DFT results

With DFT (r2SCAN), we obtain for the P-4m2 phase of InAlP2 in which carbon substitutes for 12.5% of the indium atoms (1.4×10²¹ dopants per cm³) (ordered alloy, periodic neutral dopants, undoped r2SCAN lattice parameters, site sym. m, w/o SOC) (remark: not checked against measurements; another form is close in energy, and other methods may prefer it) a calculated mean energy of the lowest majority-spin impurity band in the gap (above the valence band edge) of 0.33 eV, a calculated bottom of the lowest majority-spin impurity band in the gap (above the valence band edge) of 0.16 eV, a calculated top of the lowest majority-spin impurity band in the gap (above the valence band edge) of 0.47 eV, a filling of the lowest majority-spin impurity band in the gap of 100 %, a share on C of the lowest majority-spin impurity band in the gap of 29 % and a share on C's neighbors of the lowest majority-spin impurity band in the gap of 34 %.